First-principles data

crystal & space group & case & method & density of states N(E) averaged over approximately E_F ± 0.2 eV [states/eV per atom] & strain energy [meV atom⁻¹] & mean biaxial stress (tension positive) [GPa] \\
\hline
V2Ni2PtPd & Pmm2 & -1.5% biaxial strain in the (100) plane, other dimensions held & WC & 0.815 & 10.68 & -9.349 \\